DFT-PBEsol predicts that HgS2SeZn2 in P3m1 has an energy of formation of -0.53 eV/atom.
RPBE gives Co3OSeSn2 in R3m a net moment of 0.14 μB/atom.